crystal	symmetry	system	theory	remark	result
CFO adsorbed on Pt(111)	-	-	optB88-vdW//rev-vdW-DF2	the same calculation in rev-vdW-DF2 missed its lab check	formation energy (against H2O(g), CH4(g), HF(g) and H2(g)) 1.67 eV
amorphous indium gallium oxide with an atomic In:Ga ratio of 1:1	-	metal with a share of the trapped electrons at interstitial H (charge -1; with two electrons trapped on metals)	HSE06 ΔSCF on r2SCAN geometries	not checked against measurements; a learned potential made the glass; without the cell's charged background, about 0.2 eV higher per unit of positive charge; some sites may ionize in a larger cell; some sites aren't minima in HSE06; most sites include a lasting rearrangement of the glass; most sites are probably less stable than at charge +1	core-level In 3d binding-energy shift (relative to its element's mean in the defect-free film, mean over 47 sites where that is In) -0.48 eV; core-level In 3d binding-energy shift (relative to its element's mean in the defect-free film, lowest of 47 sites where that is In) -1.12 eV; core-level In 3d binding-energy shift (relative to its element's mean in the defect-free film, highest of 47 sites where that is In) 0.09 eV; core-level In 3d binding-energy shift (relative to its element's mean in the defect-free film, mean over the 8 sites where it's bonded to 3 O) -0.65 eV; core-level In 3d binding-energy shift (relative to its element's mean in the defect-free film, mean over the 26 sites where it's bonded to 4 O) -0.41 eV; core-level In 3d binding-energy shift (relative to its element's mean in the defect-free film, mean over the 11 sites where it's bonded to 5 O) -0.50 eV
Ni(111) (clean surface)	-	ordered monolayer of the sulfonic acid C6H6O3S (R-SO3H → RSO3* + ½ H2, R = phenyl)	rev-vdW-DF2	not checked against measurements; a small difference, which magnifies errors	reaction energy per added molecule (on going from 3.21 to 3.85 per nm², negative if favourable) -1.2 eV; reaction energy per added molecule (on going from 3.85 to 4.81 per nm², negative if favourable) -1.2 eV
one adsorbed Au atom on a (110)-oriented W substrate compressed by 3% along both in-plane directions	-	-	transition-state theory on PBEsol with r2SCAN+rVV10's prefactor	not checked against measurements	rate per path of hopping in the easiest direction (25 °C) 2.6e+07 s⁻¹; rate per path of hopping in the easiest direction (100 °C) 1.9e+08 s⁻¹; rate per path of hopping in the easiest direction (250 °C) 1.8e+09 s⁻¹; rate per path of hopping in the easiest direction (400 °C) 6.3e+09 s⁻¹
amorphous oxide with a metal composition of In:Ga:Zn = 5:1:6	-	O atom (bonded to 4 Zn; 3.39 Å from the defect) at an O vacancy holding one H (charge -1; as H on metal; the missing O was bonded to 1 In, 1 Ga and 2 Zn; nearest metals Ga at 1.5 Å, Zn at 1.9 Å, In at 2.0 Å, Zn at 2.7 Å and Zn at 2.8 Å)	HSE06 on r2SCAN geometries	such values missed their lab check; a learned potential made the glass; it may ionize in a larger cell; metals trap two of the electrons, and in HSE06 such forms are almost never as stable as charge +1; the sign means little, as η is near 1	quadrupole coupling C_Q of ¹⁷O 2.28 MHz
hydroxylated hexagonal La<sub>2</sub>O<sub>3</sub>(0001) (10.0 OH/nm²)	-	surface O atom (bonded to H and 2 La, and to Al of the adsorbate; 0.2 Å above the adsorbate-free surface's top heavy atom) beside the adsorbed product of the step O-H* + AlCl3 → O-AlCl2* + HCl, coverage 0.83 per nm²	HSE06 ΔSCF on r2SCAN+rVV10 geometries	its lab check passed, but had no case like this; one of several forms of this termination; the surface is metastable, as it has a lower form; the substrate's O line converged slowly; the product may have lower forms; a little less sure, as it converged slowly	core-level O 1s binding-energy shift (relative to the substrate's own line) 3.79 eV
amorphous gallium zinc oxide with an atomic Ga:Zn ratio of 5:1	-	Ga atom (bonded to 5 O at 1.90 to 1.96 Å), defect-free, quenched sample 8	r2SCAN with semicore states	such values missed their lab check; a learned potential made the glass	quadrupole coupling C_Q of ⁷¹Ga 22.2 MHz
unpassivated clean GaAs(110) surface	-	reaction Zn(C2H5)2(g) → ZnC2H5* + C2H5* (dissociative adsorption; ZnC2H5 goes to the As atom and C2H5 to the Ga atom) at two bonded surface atoms (bare Ga and bare As), 1.35 nm² cell	r2SCAN+rVV10	-	zero-point correction to the adsorption energy before reaction 0.00 eV; zero-point correction to the reaction energy (from the separated reactants to the product) 0.02 eV
polar orthorhombic (Pca21) Hf<sub>0.5</sub>Zr<sub>0.5</sub>O<sub>2</sub> with Y on 6.25% of the cation sites and W on 3.12% of the cation sites	-	stress-free, one quasi-random Zr15Hf14Y2WO64 cell, uniform polarization reversal with oxygen crossing the cation planes, through Pbcm	DFT-r2SCAN	not checked against measurements	switching barrier 159.6 meV per formula unit; energy of the reversed state relative to the start, with the dopants left in place 1.9 meV per formula unit; spontaneous polarization (half the charge switched along c) 69.0 μC/cm²
Ta(110) (clean surface)	-	ordered monolayer of the amine C10H6F17N (R-NH2 → RNH2*, R = 1H,1H,2H,2H-perfluorodecyl), 2.61 molecules per nm², 1 per cell	optB88-vdW on rev-vdW-DF2 geometries	not checked against measurements; noisy by about 0.05 eV	work function of the uncoated surface 4.99 eV
reactant complex of the gas-phase protolysis Ni(Me-amd)2 + N2H4 → Ni(Me-amd)(NH2NH) + HMe-amd	-	singlet; HMe-amd: N,N'-dimethylacetamidine, Me-amd: N,N'-dimethylacetamidinate	PW6B95-D3(BJ)//ωB97X-D3(BJ)	not checked against measurements	enthalpy at 298 K relative to the separated reactants -29.5 kJ/mol
clean monoclinic ZrO<sub>2</sub>(-111) slab	-	C atom (in C2H6ClSi; bonded to 3 H and Si; one of 2 alike) of reacted SiMe2Cl2 (split into C2H6ClSi (on O and Zr) and Cl (on Zr)), coverage 0.75 per nm²	PBEsol ΔSCF on r2SCAN+rVV10 geometries	its lab check passed, but had no case like this; other products may be lower	core-level C 1s binding energy (from the vacuum level of the adsorbate-free surface, calibrated to one measured line) 289.62 eV
the reaction IrF* → Ir* + F* on Ir(111) precovered with 3.9 N per nm²	-	1.03 nm² cell	harmonic transition-state theory on rev-vdW-DF2	this method missed its lab check on clean surfaces' barriers	log10 of the forward rate constant in s⁻¹ (200 °C) -3.0; log10 of the forward rate constant in s⁻¹ (300 °C) -0.3; log10 of the forward rate constant in s⁻¹ (400 °C) 1.6; log10 of the backward rate constant in s⁻¹ (300 °C, per site at unit coverages) 9.9
ZrSi<sub>2</sub>	#63	Sn<sub>i</sub> migration, axes c < a < b	DFT-r2SCAN	-	Bader charge of Sn (in the lowest state) -0.30 e; magnetic moment of Sn (in the lowest state) 0 μB; relaxation volume (in the lowest state) 24.4 Å³; shortest Sn-Si distance (in the lowest state) 2.65 Å; shortest Sn-Zr distance (in the lowest state) 2.88 Å
dehydroxylated α-quartz SiO<sub>2</sub>(0001) with siloxane bridges	-	etch step (*O)SiF3 + HF(g) → *OH + SiF4(g) (HF breaking the last Si-O back bond; once the site has reacted with 3 HF), 1.44 nm² cell	r2SCAN+rVV10	-	change in the cell's outward dipole (at the transition state, from the surface before the step) -0.34 e Å; change in the cell's outward dipole (after the step, with any gaseous product gone, from the surface before the step) 0.17 e Å
Si<sub>52</sub>N<sub>56</sub>H<sub>16</sub> supercell representing Si-rich amorphous SiN:H with 13 at% H	-	reaction Si-Si + HCl → Si-Cl + H-Si of one molecule with one Si-Si bond, at one 2.43 Å bond picked for a low transition state, with the attacked Si bonded to 1 H, 2 N and 1 Si, and the leaving Si to 3 N and 1 Si at angles of 91°, 98° and 145° to the bond	r2SCAN+rVV10	not checked against measurements; the glass is a bond-switching model	energy of the molecule beside the bond before it reacts (relative to the free gas and the empty glass) -0.46 eV